r²SCAN predicts that MgWN2 (P63/mmc) has a bulk modulus of 279 GPa.